Simulation summary

1. Ti3FeRu5Si3 (Imm2): DFT-r2SCAN mean interatomic distance between ruthenium and its 8 nearest neighbouring atoms 2.568 Å
2. monoclinic Co5Mg2Ru3Zr6 (Pm, monoclinic): DFT-r2SCAN mean interatomic distance between ruthenium and its 8 nearest neighbouring atoms 2.772 Å, mean interatomic distance between cobalt and its 8 nearest neighbouring atoms 2.748 Å